DFT results

compound  symmetry  system  method  result
NaBiSe2  R-3m  -  PBE+D3(BJ)  volume 26.1 Å³ per atom
HfTi7Si8  Cm  -2.4% uniaxial strain along [010]  DFT (r2SCAN)  longest distance from Si to its first shell of neighbours 2.832 Å; mean transverse strain 0.732 %